Computed values

a-InGaZnO4 (cooling rate 270 K/ps), O atom (bonded to 2 In and 1 Ga; 3.71 Å from the defect) at interstitial H (charge -1; as a hydroxyl; nearest metals Zn at 2.5 Å, In at 2.5 Å, In at 2.7 Å, Zn at 2.7 Å and Zn at 2.8 Å) by HSE06 on r²SCAN geometries (remark: such values missed their lab check; a learned potential made the glass; the structure isn't a minimum in HSE06; it may ionize in a larger cell; metals trap two of the electrons, and in HSE06 such forms are almost never as stable as charge +1; includes a lasting rearrangement of the glass) → ¹⁷O quadrupole coupling constant (C_Q) 5.91 MHz